An O atom (bonded to 2 In and 2 Zn at 1.98 to 2.29 Å) in amorphous indium-zinc oxide (1:5 In:Zn) (defect-free, melt-quenched sample 5) was studied in HSE06 on r2SCAN geometries (remark: such values missed their lab check; a learned potential made the glass), where its ¹⁷O NMR quadrupolar coupling parameter C_Q equals -3.01 MHz.

An O atom (bonded to 1 In and 2 Zn; 3.32 Å from the defect) at interstitial H (charge +1; as a hydroxyl; nearest metals Ga at 2.7 Å, Ga at 2.7 Å, In at 2.8 Å, In at 2.8 Å and In at 3.0 Å) in amorphous 4:1:1 indium-gallium-zinc oxide was studied in HSE06 on r2SCAN geometries (remark: such values missed their lab check; a learned potential made the glass), where its ¹⁷O NMR quadrupolar coupling parameter C_Q equals 5.75 MHz.

Within HSE06 on r2SCAN geometries, an O atom (of a hydroxyl; neighbours Zn at 1.99 Å (which has 4 O), Zn at 2.13 Å (4 O), Zn at 2.16 Å (5 O); H at 0.987 Å; 0.99 Å from the defect) at interstitial H (charge +1; as a hydroxyl; nearest metals Zn at 2.3 Å, Zn at 2.5 Å, Zn at 2.5 Å, Zn at 2.6 Å and Ga at 2.8 Å) in amorphous 2:1:3 indium-gallium-zinc oxide (remark: such values missed their lab check; a learned potential made the glass) is found to have a ¹⁷O NMR quadrupolar coupling parameter C_Q of -4.62 MHz and an asymmetry η$_Q$ of the quadrupole coupling tensor of 0.58.

An O atom (bonded to 2 In and 1 Ga at 1.84 to 2.25 Å) in amorphous indium-gallium oxide (3:1 In:Ga) (defect-free, melt-quenched sample 6) was studied in r2SCAN meta-GGA (remark: such values missed their lab check; a learned potential made the glass), where its ¹⁷O NMR quadrupolar coupling parameter C_Q equals 4.39 MHz and its asymmetry η$_Q$ of the quadrupole coupling tensor equals 0.63.

An O atom (bonded to 3 In and 1 Ga at 2.01 to 2.38 Å) in amorphous In-Ga-Zn oxide (In:Ga:Zn = 10:1:1) (defect-free, quenched sample 7) was studied in HSE06 on r2SCAN geometries (remark: such values missed their lab check; a learned potential made the glass), where its ¹⁷O NMR quadrupolar coupling parameter C_Q equals -2.90 MHz.

An O atom (bonded to 1 Ga and 3 Zn at 1.91 to 2.07 Å) in amorphous 1:3:6 indium-gallium-zinc oxide (defect-free, melt-quenched sample 5) was studied in HSE06 on r2SCAN geometries (remark: such values missed their lab check; a learned potential made the glass), where its ¹⁷O NMR quadrupolar coupling parameter C_Q equals -2.04 MHz.

Within r2SCAN meta-GGA, an O atom (bonded to 3 Ga at 1.84 to 1.90 Å) in amorphous In-Ga-Zn oxide (In:Ga:Zn = 1:4:1) (defect-free, quenched sample 8) (remark: such values missed their lab check; a learned potential made the glass) is found to have a ¹⁷O NMR quadrupolar coupling parameter C_Q of 6.25 MHz and an asymmetry η$_Q$ of the quadrupole coupling tensor of 0.17.

Within HSE06 on r2SCAN geometries, an O atom (bonded to 2 Ga and 2 Zn; 3.44 Å from the defect) at an O vacancy (charge +2; the missing O was bonded to 1 Ga and 3 Zn; nearest metals Ga at 2.1 Å, Zn at 2.7 Å, Zn at 2.8 Å, Zn at 2.9 Å and Ga at 3.2 Å) in amorphous gallium-zinc oxide (1:1 Ga:Zn) (remark: such values missed their lab check; a learned potential made the glass; includes a lasting rearrangement of the glass) is found to have a ¹⁷O NMR quadrupolar coupling parameter C_Q of -1.23 MHz.

An O atom (bonded to 3 Ga; 3.43 Å from the defect) at an O vacancy holding one H (charge +1; as H on metal; the missing O was bonded to 3 Ga; nearest metals Ga at 1.6 Å, Ga at 2.8 Å, Ga at 2.9 Å, In at 3.1 Å and Ga at 3.5 Å) in amorphous indium-gallium oxide (1:2 In:Ga) was studied in r2SCAN meta-GGA (remark: such values missed their lab check; a learned potential made the glass), where its ¹⁷O NMR quadrupolar coupling parameter C_Q equals 5.38 MHz and its asymmetry η$_Q$ of the quadrupole coupling tensor equals 0.36.

Within r2SCAN meta-GGA, an O atom (bonded to 1 Ga and 2 Zn; 1.67 Å from the defect) at interstitial H (charge +1; as a hydroxyl; nearest metals Zn at 2.4 Å, Ga at 2.4 Å, Zn at 2.5 Å, Zn at 2.7 Å and Ga at 2.9 Å) in amorphous Ga-Zn oxide (Ga:Zn = 1:2) (remark: such values missed their lab check; a learned potential made the glass; the sign means little, as η is near 1) is found to have a ¹⁷O NMR quadrupolar coupling parameter C_Q of -2.59 MHz and an asymmetry η$_Q$ of the quadrupole coupling tensor of 0.99.

Within r2SCAN meta-GGA, an O atom (bonded to 3 In and 1 Ga at 1.85 to 2.28 Å) in amorphous In-Ga oxide (In:Ga = 2:1) (defect-free, quenched sample 6) (remark: such values missed their lab check; a learned potential made the glass) is found to have a ¹⁷O NMR quadrupolar coupling parameter C_Q of -3.15 MHz and an asymmetry η$_Q$ of the quadrupole coupling tensor of 0.69.

Within r2SCAN meta-GGA, an O atom (bonded to 1 In and 3 Zn; 2.54 Å from the defect) at an O vacancy holding two H (charge 0; as two H on metals; the missing O was bonded to 2 In and 2 Zn; nearest metals In at 2.0 Å, Zn at 2.0 Å, Zn at 2.2 Å, In at 2.7 Å and Ga at 3.3 Å) in amorphous InGaZnO4 (cooled at 3 K/ps) (remark: such values missed their lab check; a learned potential made the glass) is found to have a ¹⁷O NMR quadrupolar coupling parameter C_Q of -3.29 MHz and an asymmetry η$_Q$ of the quadrupole coupling tensor of 0.68.

An O atom (neighbours Ga at 1.86 Å (which has 5 O), Ga at 1.89 Å (3 O), In at 2.11 Å (5 O); 2.44 Å from the defect) at an O vacancy (charge 0; the missing O was bonded to 3 Ga; nearest metals Ga at 1.4 Å, Ga at 1.6 Å, Ga at 2.8 Å, Ga at 3.2 Å and Ga at 3.4 Å) in amorphous indium-gallium oxide (1:5 In:Ga) was studied in HSE06 on r2SCAN geometries (remark: such values missed their lab check; a learned potential made the glass), where its ¹⁷O NMR quadrupolar coupling parameter C_Q equals 5.81 MHz and its asymmetry η$_Q$ of the quadrupole coupling tensor equals 0.15.

An O atom (bonded to 3 In and 1 Zn; 3.16 Å from the defect) at an O vacancy holding two H (charge 0; as two H on metals; the missing O was bonded to 2 In and 1 Zn; nearest metals Zn at 2.0 Å, In at 2.2 Å, In at 2.5 Å, Zn at 2.7 Å and In at 3.5 Å) in amorphous indium-zinc oxide (5:1 In:Zn) was studied in LAK on r2SCAN geometries (remark: such values missed their lab check; a learned potential made the glass; includes a lasting rearrangement of the glass), where its ¹⁷O NMR quadrupolar coupling parameter C_Q equals 3.16 MHz.

Within r2SCAN meta-GGA, an O atom (bonded to 1 In and 3 Zn; 3.44 Å from the defect) at an O vacancy (charge +2; the missing O was bonded to 4 Zn; nearest metals Zn at 2.2 Å, Zn at 2.4 Å, Zn at 2.5 Å, Zn at 2.8 Å and Zn at 3.5 Å) in amorphous indium-zinc oxide (1:3 In:Zn) (remark: such values missed their lab check; a learned potential made the glass; the sign means little, as η is near 1) is found to have a ¹⁷O NMR quadrupolar coupling parameter C_Q of -2.19 MHz and an asymmetry η$_Q$ of the quadrupole coupling tensor of 0.99.

Within LAK on r2SCAN geometries, an O atom (bonded to 1 In, 1 Ga and 2 Zn; 3.20 Å from the defect) at an O vacancy (charge 0; the missing O was bonded to 2 In and 2 Zn; nearest metals Zn at 1.6 Å, In at 1.9 Å, In at 2.4 Å, Zn at 2.6 Å and Ga at 3.3 Å) in amorphous 1:1:2 indium-gallium-zinc oxide (remark: such values missed their lab check; a learned potential made the glass) is found to have a ¹⁷O NMR quadrupolar coupling parameter C_Q of 3.62 MHz.

Within LAK on r2SCAN geometries, an O atom (of a hydroxyl; neighbours In at 2.12 Å (which has 6 O), In at 2.25 Å (5 O), In at 2.61 Å (6 O); H at 0.978 Å; 0.98 Å from the defect) at an O vacancy holding two H (charge +2; as one H on metal and a hydroxyl; the missing O was bonded to 1 In and 2 Ga; nearest metals Ga at 1.9 Å, Ga at 2.2 Å, In at 2.8 Å, In at 3.4 Å and In at 3.5 Å) in amorphous In-Ga-Zn oxide (In:Ga:Zn = 3:1:1) (remark: such values missed their lab check; a learned potential made the glass) is found to have a ¹⁷O NMR quadrupolar coupling parameter C_Q of -5.48 MHz and an asymmetry η$_Q$ of the quadrupole coupling tensor of 0.27.

Within HSE06 on r2SCAN geometries, an O atom (bonded to 2 In and 1 Ga; 3.93 Å from the defect) at interstitial H (charge +1; as a hydroxyl; nearest metals In at 2.6 Å, Zn at 2.7 Å, In at 2.7 Å, Ga at 2.7 Å and In at 3.0 Å) in amorphous 2:1:2 indium-gallium-zinc oxide (remark: such values missed their lab check; a learned potential made the glass) is found to have a ¹⁷O NMR quadrupolar coupling parameter C_Q of 5.82 MHz.

An O atom (of a hydroxyl; neighbours Zn at 1.96 Å (which has 4 O), Zn at 2.06 Å (4 O), In at 2.24 Å (5 O); H at 0.979 Å; 0.98 Å from the defect) at interstitial H (charge -1; as a hydroxyl; nearest metals Zn at 2.2 Å, In at 2.3 Å, In at 2.4 Å, In at 2.6 Å and Zn at 2.7 Å) in amorphous In-Zn oxide (In:Zn = 2:1) was studied in r2SCAN meta-GGA (remark: such values missed their lab check; a learned potential made the glass; it may ionize in a larger cell; metals trap two of the electrons, and in HSE06 such forms are almost never as stable as charge +1; includes a lasting rearrangement of the glass; the sign means little, as η is near 1), where its ¹⁷O NMR quadrupolar coupling parameter C_Q equals 5.88 MHz and its asymmetry η$_Q$ of the quadrupole coupling tensor equals 0.85.

Within LAK on r2SCAN geometries, an O atom (bonded to 1 In and 2 Zn; 3.64 Å from the defect) at interstitial H (charge -1; as a hydroxyl; nearest metals Zn at 2.5 Å, Zn at 2.6 Å, Ga at 2.6 Å, Zn at 2.7 Å and Zn at 3.0 Å) in amorphous 5:1:6 indium-gallium-zinc oxide (remark: such values missed their lab check; a learned potential made the glass; it may ionize in a larger cell; metals trap two of the electrons, and in HSE06 such forms are almost never as stable as charge +1; includes a lasting rearrangement of the glass) is found to have a ¹⁷O NMR quadrupolar coupling parameter C_Q of 3.57 MHz.

Within LAK on r2SCAN geometries, an O atom (bonded to 2 Ga and 1 Zn; 3.08 Å from the defect) at an O vacancy (charge +2; the missing O was bonded to 3 Ga; nearest metals Ga at 2.0 Å, Ga at 2.5 Å, Ga at 3.1 Å, Ga at 3.5 Å and Ga at 3.5 Å) in amorphous Ga-Zn oxide (Ga:Zn = 2:1) (remark: such values missed their lab check; a learned potential made the glass) is found to have a ¹⁷O NMR quadrupolar coupling parameter C_Q of 5.58 MHz.

An O atom (bonded to 3 Ga; 3.99 Å from the defect) at an O vacancy (charge +2; the missing O was bonded to 3 Ga; nearest metals Ga at 2.4 Å, Ga at 2.5 Å, Ga at 2.7 Å, Ga at 3.1 Å and Ga at 3.7 Å) in Ga$_2$O$_3$ in the amorphous phase was studied in HSE06 on r2SCAN geometries (remark: such values missed their lab check; a learned potential made the glass; includes a lasting rearrangement of the glass), where its ¹⁷O NMR quadrupolar coupling parameter C_Q equals 5.21 MHz.

Within r2SCAN meta-GGA, an O atom (bonded to 2 Ga; 3.81 Å from the defect) at an O vacancy (charge +2; the missing O was bonded to 3 Ga; nearest metals Ga at 1.6 Å, Ga at 2.2 Å, Ga at 2.6 Å, Ga at 3.3 Å and Ga at 3.4 Å) in amorphous gallium-zinc oxide (5:1 Ga:Zn) (remark: such values missed their lab check; a learned potential made the glass; includes a lasting rearrangement of the glass) is found to have a ¹⁷O NMR quadrupolar coupling parameter C_Q of 4.98 MHz and an asymmetry η$_Q$ of the quadrupole coupling tensor of 0.76.

An O atom (bonded to 4 In; 2.73 Å from the defect) at an O vacancy with one H 2.5 Å away (charge -1; as H on metal; the missing O was bonded to 3 In; the metals nearest to the vacant site are In at 1.7 Å, In at 2.0 Å, In at 2.5 Å, In at 3.3 Å and In at 4.0 Å) in In$_2$O$_3$ in the amorphous phase was studied in HSE06 on r2SCAN geometries (remark: such values missed their lab check; a learned potential made the glass; it may ionize in a larger cell; metals trap two of the electrons, and in HSE06 such forms are almost never as stable as charge +1), where its ¹⁷O NMR quadrupolar coupling parameter C_Q equals -2.30 MHz.

Within r2SCAN meta-GGA, an O atom (bonded to 1 In and 2 Ga at 1.83 to 2.13 Å) in amorphous In-Ga-Zn oxide (In:Ga:Zn = 1:2:1) (defect-free, quenched sample 8) (remark: such values missed their lab check; a learned potential made the glass) is found to have a ¹⁷O NMR quadrupolar coupling parameter C_Q of 5.82 MHz and an asymmetry η$_Q$ of the quadrupole coupling tensor of 0.51.

Within LAK on r2SCAN geometries, an O atom (bonded to 1 In and 2 Ga; 3.30 Å from the defect) at an O vacancy with one H 2.5 Å away (charge -1; as H on metal; the missing O was bonded to 3 In; the metals nearest to the vacant site are In at 1.6 Å, In at 1.9 Å, In at 2.2 Å, Ga at 3.2 Å and In at 3.5 Å) in amorphous indium-gallium oxide (1:1 In:Ga) (remark: such values missed their lab check; a learned potential made the glass; metals trap two of the electrons, and in HSE06 such forms are almost never as stable as charge +1) is found to have a ¹⁷O NMR quadrupolar coupling parameter C_Q of 5.87 MHz.

An O atom (bonded to 1 In and 3 Zn at 1.99 to 2.23 Å) in amorphous In-Zn oxide (In:Zn = 1:2) (defect-free, quenched sample 6) was studied in HSE06 on r2SCAN geometries (remark: such values missed their lab check; a learned potential made the glass), where its ¹⁷O NMR quadrupolar coupling parameter C_Q equals 4.48 MHz.

An O atom (bonded to 2 In and 1 Ga; 3.11 Å from the defect) at an O vacancy holding one H (charge +1; as H on metal; the missing O was bonded to 3 In and 1 Ga; nearest metals In at 2.1 Å, In at 2.3 Å, In at 2.3 Å, Ga at 2.4 Å and Ga at 3.7 Å) in amorphous 3:2:1 indium-gallium-zinc oxide was studied in HSE06 on r2SCAN geometries (remark: such values missed their lab check; a learned potential made the glass), where its ¹⁷O NMR quadrupolar coupling parameter C_Q equals 5.44 MHz.

An O atom (bonded to 2 In and 1 Zn; 2.92 Å from the defect) at an O vacancy holding one H (charge +1; as H on metal; the missing O was bonded to 2 In and 2 Zn; nearest metals Zn at 1.9 Å, In at 2.1 Å, In at 2.2 Å, Zn at 2.3 Å and Zn at 3.0 Å) in amorphous In-Zn oxide (In:Zn = 1:1) was studied in HSE06 on r2SCAN geometries (remark: such values missed their lab check; a learned potential made the glass), where its ¹⁷O NMR quadrupolar coupling parameter C_Q equals 4.31 MHz.

An O atom (bonded to 2 In and 1 Ga; 2.93 Å from the defect) at an O vacancy holding two H (charge 0; as two H on metals; the missing O was bonded to 1 In and 2 Ga; nearest metals Ga at 2.0 Å, In at 2.1 Å, Ga at 2.5 Å, In at 3.0 Å and Ga at 3.4 Å) in amorphous In-Ga-Zn oxide (In:Ga:Zn = 2:3:1) was studied in r2SCAN meta-GGA (remark: such values missed their lab check; a learned potential made the glass), where its ¹⁷O NMR quadrupolar coupling parameter C_Q equals 4.90 MHz and its asymmetry η$_Q$ of the quadrupole coupling tensor equals 0.50.

Within r2SCAN meta-GGA, an O atom (bonded to 2 In, 1 Ga and 1 Zn at 1.87 to 2.34 Å) in amorphous In-Ga-Zn oxide (In:Ga:Zn = 1:3:2) (defect-free, quenched sample 6) (remark: such values missed their lab check; a learned potential made the glass; the sign means little, as η is near 1) is found to have a ¹⁷O NMR quadrupolar coupling parameter C_Q of 2.40 MHz and an asymmetry η$_Q$ of the quadrupole coupling tensor of 0.91.

Within HSE06 on r2SCAN geometries, an O atom (bonded to 4 Zn at 1.93 to 2.02 Å) in amorphous gallium-zinc oxide (1:5 Ga:Zn) (defect-free, melt-quenched sample 5) (remark: such values missed their lab check; a learned potential made the glass) is found to have a ¹⁷O NMR quadrupolar coupling parameter C_Q of 1.93 MHz.